With PBEsol on HSE06 geometries, we obtain for Mg at the Si position (MgSi) in 3C-silicon carbide (3C structure, net charge 0, electron spin 1, approximate point group C3v) (remark: such values missed their lab check; not corrected for spin contamination) a zero-field splitting D (spin-spin part only) of 1291 MHz and a size of the zero-field splitting E (spin-spin part only) of 0.00 MHz.